Simulation summary

Q: What does HSE06 give for the (100) orthorhombic ordered Ta₀.₅Nb₀.₅N surface (space group Amm2) (thickness t = 13.3 Å)?
A: The work function is 4.09 eV.

Q: What does AM05 give for the (100) monoclinic Fe₃Ni₂ surface (space group C2/m) (thickness t = 17.0 Å)?
A: The work function is 4.19 eV.

Task: estimate the GGA-PBEsol result for the (001) surface of Ru2GeSi (space group P21) (9.5 Å film).
Answer: work function 4.64 eV

Q: What does LDA give for a sheet of NaTiWO4 (space group P3m1) (1 layer) (remark: doubtful)?
A: The work function is 6.93 eV.

Q: What does GGA-PBE give for the (110) surface of Ni2AuSn (space group Fm-3m) (8.6 Å film)?
A: The work function is 4.74 eV.

Q: What does GGA-PBE give for the (111) face-centered cubic Sn surface (thickness t = 11.2 Å)?
A: The work function is 4.13 eV.
As measured, Sn (phase not stated) has a work function of 4.4 eV (value at 0 K).

Task: estimate the GGA-PBEsol result for the (110) monoclinic Li₂ScAg₂ surface (space group C2/m) (thickness t = 3.5 Å).
Answer: work function 2.82 eV

Task: estimate the GGA-PBEsol result for the (100) surface of TiNiSi2 (space group Pmn21) (3.8 Å film).
Answer: work function 4.56 eV

Task: estimate the r²SCAN result for a (101) slab of RuNi (parent-cubic {111} orientation, with a thickness of about 8 Å).
Answer: work function 5.15 eV

Task: estimate the GGA-PBE result for the (0001) hcp Ru surface (thickness t = 12.7 Å).
Answer: work function 5.01 eV
In experiments on the (0001) surface of Ru (P63/mmc), the work function is 5.52 eV (single crystal, (0001) face, photoemission).

Q: What does LDA give for the (10-10) alpha-Ta₂C surface (thickness t = 5.4 Å)?
A: The work function is 3.45 eV.

Task: estimate the GGA-PBE result for the (11-20) trigonal PdNiGe surface (space group P3m1) (thickness t = 6.1 Å).
Answer: work function 4.70 eV

Q: What does GGA-PBEsol give for a (010) film of SnSiO4 (about 10 Å thick ({110} on the underlying tetragonal axes), with Se for the outermost O)?
A: The work function is 5.25 eV.

Q: What does r²SCAN+rVV10+SOC give for a (010) slab of PtAuSn₈ (~12 Å thick, indexed on the ordered crystal's axes, outermost Sn replaced by Ge)?
A: The work function is 4.46 eV.

Q: What does AM05 give for a (110) slab of BN (~9 Å thick, outermost B replaced by In)?
A: The work function is 4.03 eV.

Task: estimate the GGA-PBE result for a sheet of FeS (space group P4/nmm) (1 layer).
Answer: work function 4.83 eV

Q: What does optB88-vdW give for the (110) orthorhombic AgCuIn₄ surface (space group Cmme) (thickness t = 4.7 Å)?
A: The work function is 4.37 eV.

Q: What does GGA-PBE give for the (100) costibite CoSbS surface (space group Pmn2₁) (thickness t = 8.9 Å)?
A: The work function is 4.76 eV.

Q: What does r²SCAN+rVV10 give for the (001) NaCl-type ThSb surface (thickness t = 15.7 Å)?
A: The work function is 3.49 eV.

Task: estimate the GGA-PBE result for the (001) orthorhombic W₂MoSi₆ surface (space group Immm) (thickness t = 19.4 Å).
Answer: work function 4.91 eV

Task: estimate the LDA result for the (10-11) rhombohedral MgAl₄ surface (space group R-3m) (thickness t = 7.6 Å).
Answer: work function 3.82 eV

Q: What does HSE06 give for the (001) cubic SrSi₂ surface (thickness t = 8.1 Å)?
A: The work function is 3.82 eV.

Task: estimate the GGA-PBEsol result for the (110) tetragonal RuFe₂Pd surface (space group P4/mmm) (thickness t = 4.2 Å) (remark: not the ground state).
Answer: work function 4.82 eV

Q: What does LDA give for the (010) surface of NbMo (space group Cmmm) (4.5 Å film)?
A: The work function is 4.78 eV.

Q: What does LDA give for the (100) surface of Sc4InN5 (space group C2/m) (4.6 Å film)?
A: The work function is 3.94 eV.

Q: What does r²SCAN give for the (10-10) surface of ZrN (space group P63/mmc) (11.0 Å film)?
A: The work function is 4.00 eV.
Experimentally, ZrN (Fm-3m) has a work function of 3.9 eV.

Q: What does GGA-PBE give for a (001) slab of MoNi (film thickness ca. 11 Å, Miller indices {001} referred to the underlying tetragonal lattice)?
A: The work function is 4.22 eV.

Q: What does GGA-PBE give for the (110) tetragonal RuIr surface (space group P4/mmm) (thickness t = 7.6 Å)?
A: The work function is 5.33 eV.

Task: estimate the GGA-PBE result for the (11-20) surface of CoAg (space group P-6m2) (6.7 Å film).
Answer: work function 4.03 eV

Task: estimate the GGA-PBEsol result for the (110) surface of TiNbRu2 (space group P4/mmm) (8.7 Å film).
Answer: work function 4.55 eV

Q: What does GGA-PBE give for the (11-20) AlB2-type YB₂ surface (thickness t = 9.8 Å)?
A: The work function is 3.00 eV.

Q: What does GGA-PBEsol give for a (100) slab of Pd₂Ni₃ (parent-cubic {211} orientation, with a thickness of about 7 Å)?
A: The work function is 5.02 eV.